Computed values

formula, symmetry, method, largest magnetic moment from the spin density integrated over an atomic sphere [μ_B]
BaYMnS4, P-1, r2SCAN, 3.45